First-principles data

Task: estimate the BEEF-vdW + harmonic transition-state theory on rescaled rev-vdW-DF2 geometries and vibrations result for inward diffusion of H at the Al/Ir-terminated IrAl(110) surface (2.0 H atoms/nm², from its most stable site up to 2.15 Å deep to that 2.15 to 4.3 Å deep, no tunneling) (remark: not checked against measurements).
Answer: log10 of the rate coefficient in 1/s at 200 °C 4.9, log10 of the rate coefficient in 1/s at 300 °C 6.3 and log10 of the rate coefficient in 1/s at 400 °C 7.3